Computed values

Task: estimate the rev-vdW-DF2 result for the band of the Si-O stretch of OH bonded to Si (mixed with the bend of OH bonded to Si; the lower in wavenumber of 2 such; one mode per cell) at the reacting site after the step O-MoCl4* + BEt3 → O-MoEtCl3* + BEt2Cl (earlier: MoCl5 binds at O-H and loses Cl as HCl) on hydroxylated α-cristobalite SiO2(101) (single silanols, 4.9 OH/nm²) (cell covering 1.6 square nanometres) (remark: the product may have lower forms).
Answer: mean length of the stretching bonds 1.641 Å

Task: estimate the r²SCAN+rVV10 result for the band of the O-H stretch of hydrogen-bonded OH bonded to two Zn (one mode per cell) at the reacting site after the step O-SiH2(NEt2)* + H2O → O-SiH2(OH)* + HNEt2 (earlier: SiH2(NEt2)2 binds at O-H and loses NEt2 as HNEt2) on amorphous InGaZnO4 with 6.9 OH per nm² (1.2 nm² cell) (remark: one small patch, and a learned potential made the glass; the product may have lower forms).
Answer: mean length of the stretching bonds 0.970 Å, Cartesian force constant between the bond's two atoms (along the bond) 46.1 eV/Å² and hydrogen-bond length from H to O 2.07 Å

Q: What does rev-vdW-DF2 give for the band of the Ir-H stretch of IrH bonded to 9 Ir (one mode per cell) at the reacting site after the step Pt(MeCp)Me3 → C9H15Pt* + H* (Pt(MeCp)Me3 dissociates at a C-H bond of the ring's methyl) on Ir(111) with fcc-site O at one-quarter-monolayer coverage in a (2×2) arrangement (cell covering 1.0 square nanometres) (remark: the product may have lower forms)?
A: The mean length of the stretching bonds is 1.608 Å.

Task: estimate the rev-vdW-DF2 result for the band of the N-C stretch of CH2 bonded to C and N (mixed with the N-C stretch of CH3 bonded to N; the higher in wavenumber of 2 such; one mode per cell) at the reacting site before the step N-Hf(NH2)(NEtMe)2* + NH3 → N-Hf(NH2)2(NEtMe)* + HNEtMe (earlier: Hf(NEtMe)4 binds at N-H and loses NEtMe as HNEtMe, then NH3 replaces the grafted group's NEtMe with NH2, releasing HNEtMe) on (0001)-oriented β-Si3N4 with 6.0 NH2 and 6.0 NH surface species per nm² (cell covering 1.5 square nanometres).
Answer: mean length of the stretching bonds 1.458 Å

Q: What does r²SCAN+rVV10 give for the band of the Hf-O stretch of O bonded to two Hf (one mode per cell) at the reacting site after the step O-H* + O-HfCl3* → (O)2HfCl2* + HCl (earlier: HfCl4 binds at O-H and loses Cl as HCl) on (-111) facet of monoclinic HfO2 hydroxylated to 2.3 terminal and 2.3 bridging OH sites per nm² (cell covering 1.3 square nanometres) (remark: the product may have lower forms)?
A: The mean length of the stretching bonds is 2.028 Å and the Cartesian force constant between the bond's two atoms (along the bond) is 11.0 eV/Å².

Q: What does rev-vdW-DF2 give for the band of the antisymmetric Al-O stretch of OH bonded to two Al (one mode per cell) at the reacting site after the step O-H* + O-HfCl3* → (O)2HfCl2* + HCl (earlier: HfCl4 binds at O-H and loses Cl as HCl) on OH-terminated α-Al2O3(0001) with 15.3 bridging OH nm⁻² (cell covering 1.4 square nanometres) (remark: the product may have lower forms)?
A: The mean length of the stretching bonds is 1.845 Å.

Q: What does DFT (PBEsol) give for the band of the Si-N stretch of NH2 bonded to Si (2 modes per cell) at the reacting site after the step N-H* + HfCl4 → N-HfCl3* + HCl on (2×1)-reconstructed Si(100) surface with each dimer capped by one NH2 and one H and all NH2 on the same side of the row (cell covering 1.2 square nanometres) (remark: the product may have lower forms)?
A: The mean length of the stretching bonds is 1.753 Å.

Task: estimate the rev-vdW-DF2 result for the band of the symmetric C-H stretch of CH3 bonded to C (2 modes per cell) at the reacting site after the step ZnEt* → Zn* + Et* (earlier: ZnEt2 dissociates at its bond to Et) on Ru(0001) with no preadsorbed species (cell covering 1.0 square nanometres) (remark: the product may have lower forms).
Answer: mean length of the stretching bonds 1.105 Å

Task: estimate the rev-vdW-DF2 result for the band of the C-C stretch of CH bonded to two C and Mo (mixed with the C-C stretch of CH bonded to two C and two Mo; bend of CH bonded to two C and two Mo; one mode per cell) at the reacting site after the step RuCp2 → Ru(C5H5)* + C5H5* on Mo(110) with no preadsorbed species (cell covering 1.1 square nanometres) (remark: the product may have lower forms).
Answer: mean length of the stretching bonds 1.445 Å

Q: What does rev-vdW-DF2 give for the band of the Rh-Si stretch of Si bonded to three C and Rh (mixed with the skeletal bend at Si bonded to three C and Rh; one mode per cell) at the reacting site after the step SiMe3(NMe2) → SiMe3* + NMe2* on Rh(111) with no preadsorbed species (cell covering 1.0 square nanometres) (remark: the product may have lower forms)?
A: The mean length of the stretching bonds is 2.394 Å.